Q: What does r2SCAN on HSE06 geometries give for interstitial Mo in 4H-silicon carbide in P63mc (4H polytype, charge +2, spin 1, about Cs symmetry, nucleus: C with 4 Si at 1.85 to 1.89 Å, 4.02 Å from the atom with the most spin, mean of 2 alike) (remark: the ground state is unsure; in a test radical the isotropic part was over 25% off the all-electron value)?
A: The ¹³C isotropic hyperfine parameter a_iso is 6.59 MHz and the b(¹³C) (where A∥ = a + 2b) is 1.10 MHz.